DFT results

F-43m 3C-SiC with 0.926% Ga occupancy of the Si site (4.5×10²⁰ cm⁻³), neutral dopants in a periodic supercell, undoped r2SCAN lattice parameters, without SOC by LAK on r2SCAN geometries (remark: not checked against measurements; the mass is rough, as the band is strongly mixed) → band velocity at the Fermi surface normalized to the undoped band's (corrected for the dopant array's band folding) 0.89
β-Ga2O3 (C2/m) with Sb on 8.33% of the Ga sites (3.2×10²¹ cm⁻³), periodic array of neutral dopants, site beside 6 O, at the undoped r2SCAN lattice, site symmetry m, no spin-orbit coupling by HSE06 on r2SCAN geometries (remark: not checked against measurements) → ratio of doped to pristine conduction band velocity where EF would lie with one electron per dopant, corrected for the array's zone folding 0.83, Bloch character of the unfolded conduction band at the filling level for one electron per dopant atom 66 %, Sb character of the CB (at EF for 1 e⁻ per dopant) 11 %, projection of the pristine host conduction band onto the atom the dopant replaces, at the Fermi energy assuming one electron per dopant 4.1 %
monoclinic β-Ga2O3 (C2/m) with 5.56% of the O atoms replaced by Br (3.2×10²¹ cm⁻³), periodic array of neutral dopants, site beside 3 Ga (1 of them tetrahedral), at the undoped r2SCAN lattice, no spin-orbit coupling by r2SCAN (remark: not checked against measurements; forms that distort the whole host were lower) → band velocity at the Fermi surface normalized to the undoped band's (corrected for the dopant array's band folding) 0.90, Fermi-surface spectral weight of the unfolded band 75 %, projection of the band onto Br atoms at the Fermi surface 2.2 %, fraction of the band on the replaced host atom prior to doping, at the Fermi surface 3.3 %
SnO2 (space group P42/mnm) with 2.08% of the Sn atoms replaced by Ti (5.7×10²⁰ cm⁻³), neutral dopants in a periodic supercell, undoped r2SCAN lattice parameters, without SOC by r2SCAN (remark: not checked against measurements) → ratio of doped to pristine conduction band velocity where EF would lie with one electron per dopant, corrected for the array's zone folding 0.97, Bloch character of the unfolded conduction band at the filling level for one electron per dopant atom 96 %, Ti character of the CB (at EF for 1 e⁻ per dopant) 0.9 %, projection of the pristine host conduction band onto the atom the dopant replaces, at the Fermi energy assuming one electron per dopant 1.1 %
SiGe (F-43m) with Sn on 3.7% of the Si sites (8.7×10²⁰ cm⁻³), ordered alloy, periodic array of neutral dopants, at the undoped r2SCAN lattice, no spin-orbit coupling by TASK on r2SCAN geometries (remark: not checked against measurements) → ratio of doped to pristine conduction band velocity where EF would lie with one electron per dopant, corrected for the array's zone folding 1, Bloch character of the unfolded conduction band at the filling level for one electron per dopant atom 99 %, Sn character of the CB (at EF for 1 e⁻ per dopant) 1.6 %, projection of the pristine host conduction band onto the atom the dopant replaces, at the Fermi energy assuming one electron per dopant 1.7 %
C-doped Si3Ge (P-4m2, 2.08% of Si sites substituted, 7.5×10²⁰ cm⁻³), ordered alloy, periodic array of neutral dopants, site beside 4 Si, at the undoped r2SCAN lattice, site symmetry -42m, no spin-orbit coupling by r2SCAN (remark: not checked against measurements; another form is close in energy, and other methods may prefer it) → ratio of doped to pristine conduction band velocity where EF would lie with one electron per dopant, corrected for the array's zone folding 0.95, Bloch character of the unfolded conduction band at the filling level for one electron per dopant atom 92 %, C character of the CB (at EF for 1 e⁻ per dopant) 1.7 %, projection of the pristine host conduction band onto the atom the dopant replaces, at the Fermi energy assuming one electron per dopant 1.5 %
3C-SiC (F-43m) with Ga on 1.56% of the C sites (7.6×10²⁰ cm⁻³), periodic array of neutral dopants, at the undoped r2SCAN lattice, no spin-orbit coupling by LAK on r2SCAN geometries (remark: not checked against measurements) → band velocity relative to the undoped band's (corrected for the array's band folding, valence band, at the level that one hole per dopant would reach) 0.87, surviving spectral weight of the unfolded band (VB, at the energy for 1 hole/dopant) 79 %, share of the band on Ga (valence band, at the level that one hole per dopant would reach) 0.9 %, share of the band on the replaced atom before doping (valence band, at the level that one hole per dopant would reach) 1.1 %
heavily germanium-doped silicon (Fd-3m, 3.12% of sites substituted, 1.5×10²¹ cm⁻³), neutral dopants in a periodic supercell, undoped r2SCAN lattice parameters, without SOC by TASK on r2SCAN geometries (remark: not checked against measurements) → ratio of doped to pristine conduction band velocity where EF would lie with one electron per dopant, corrected for the array's zone folding 1, Bloch character of the unfolded conduction band at the filling level for one electron per dopant atom 99 %, Ge character of the CB (at EF for 1 e⁻ per dopant) 3.9 %, projection of the pristine host conduction band onto the atom the dopant replaces, at the Fermi energy assuming one electron per dopant 3.1 %